Calculated properties

## Sr5Ge3 (I4/mcm)
HSE06 with spin–orbit coupling results
undoped conductivity σ along lattice vector a divided by scattering time τ at 300 K: 13 ×10¹⁸ per Ω m s
undoped conductivity σ along lattice vector a divided by scattering time τ at 600 K: 16 ×10¹⁸ per Ω m s
undoped conductivity σ along lattice vector a divided by scattering time τ at 900 K: 22 ×10¹⁸ per Ω m s
c-axis electrical conductivity per relaxation time σ/τ of the undoped material at 300 K: 8.4 ×10¹⁸ per Ω m s
c-axis electrical conductivity per relaxation time σ/τ of the undoped material at 600 K: 9.9 ×10¹⁸ per Ω m s
c-axis electrical conductivity per relaxation time σ/τ of the undoped material at 900 K: 12 ×10¹⁸ per Ω m s

## lautite (CuAsS)
r2SCAN with spin–orbit coupling results
remark: The undoped crystal's own electrons and holes change the coefficient by 10 μV/K or more up to 10¹⁹ per cm³ at 300 K, up to 10²⁰ at 600 K and up to 10²⁰ at 900 K, and the second set's often at heavier doping and lower temperature too. Those values, of which some even have their sign reversed, hang on the overlap, and on giving electrons and holes the same relaxation time. r2SCAN can close a real gap. HSE06 gives these bands a gap of 0.57 eV
c-axis electrical conductivity per relaxation time σ/τ of the undoped material at 300 K: 0.81 ×10¹⁸ per Ω m s
c-axis electrical conductivity per relaxation time σ/τ of the undoped material at 600 K: 2.5 ×10¹⁸ per Ω m s
c-axis electrical conductivity per relaxation time σ/τ of the undoped material at 900 K: 5.0 ×10¹⁸ per Ω m s

## MgBe₂As₂ (P3̄m1, #164)
r2SCAN with spin–orbit coupling results
remark: The undoped crystal's own electrons and holes change the coefficient by 10 μV/K or more up to 10¹⁸ per cm³ at 900 K, and the second set's often at heavier doping and lower temperature too. Those values hang on the gap, and on giving electrons and holes the same relaxation time. r2SCAN usually makes a gap too narrow. HSE06 gives these bands a gap of 0.84 eV
undoped conductivity σ along lattice vector a divided by scattering time τ at 600 K: 0.0026 ×10¹⁸ per Ω m s
undoped conductivity σ along lattice vector a divided by scattering time τ at 900 K: 0.057 ×10¹⁸ per Ω m s
c-axis electrical conductivity per relaxation time σ/τ of the undoped material at 600 K: 0.0026 ×10¹⁸ per Ω m s
c-axis electrical conductivity per relaxation time σ/τ of the undoped material at 900 K: 0.059 ×10¹⁸ per Ω m s

## HgInPSe (R3m, #160)
r2SCAN with spin–orbit coupling results
remark: The undoped crystal's own electrons and holes change the coefficient by 10 μV/K or more up to 10¹⁸ per cm³ at 300 K, up to 10¹⁹ at 600 K and up to 10¹⁹ at 900 K, and the second set's often at heavier doping and lower temperature too. Those values, of which some even have their sign reversed, hang on the gap, and on giving electrons and holes the same relaxation time. r2SCAN usually makes a gap too narrow. HSE06 gives these bands a gap of 0.55 eV
300 K conductivity-to-relaxation-time ratio (undoped): 0.022 ×10¹⁸ per Ω m s
600 K conductivity-to-relaxation-time ratio (undoped): 0.36 ×10¹⁸ per Ω m s
900 K conductivity-to-relaxation-time ratio (undoped): 1.1 ×10¹⁸ per Ω m s